First-principles data

[r²SCAN+rVV10] free-standing (010) slab of monoclinic (P21/c) ZrO2 with 6 cation layers, uncovered surfaces (remark: not checked against measurements): layer-averaged cation Bader charge (cation layer 1 from the surface, mean of top and bottom) = 2.62 e, layer-averaged cation Bader charge (cation layer 2 from the surface, mean of top and bottom) = 2.66 e, layer-averaged cation Bader charge (cation layer 3 from the surface, mean of top and bottom) = 2.67 e